Simulation summary

According to r2SCAN+rVV10, Ca38Mn7Bi15N15 (C2/m) has a mean atomic volume of 21.8 Å^3/atom.
At the r2SCAN+rVV10 level, Sc2BeC2 (I4/mmm) shows a mean atomic volume of 12.6 Å^3/atom.
At the r2SCAN level, CoInSn2 (Aea2) shows a mean atomic volume of 21.1 Å^3/atom.
According to r2SCAN, HfMoRu (Cmmm) has a mean atomic volume of 16.4 Å^3/atom.
According to r2SCAN, MoNi2Si2 (I4/mmm) has a mean atomic volume of 11.9 Å^3/atom.
At the r2SCAN+rVV10 level, Al5BiP4 (Pmm2) shows a mean atomic volume of 21.5 Å^3/atom.
According to r2SCAN+rVV10, Cu5Ge2Sb5 (P3) (no spin) has a mean atomic volume of 21.5 Å^3/atom.
At the HSE06 level, Ca2PdIrF8 (P-1) shows a mean atomic volume of 15.1 Å^3/atom.
According to r2SCAN+rVV10, PtVSbS6 (P-1) has a mean atomic volume of 20.5 Å^3/atom.
According to r2SCAN, Co3Rh5 (Amm2) has a mean atomic volume of 12.9 Å^3/atom.
At the r2SCAN+rVV10 level, Tl2Sn2S3 (C2/c) shows a mean atomic volume of 27.3 Å^3/atom.
According to r2SCAN, LiAl2O3F (R-3m) has a mean atomic volume of 9.2 Å^3/atom.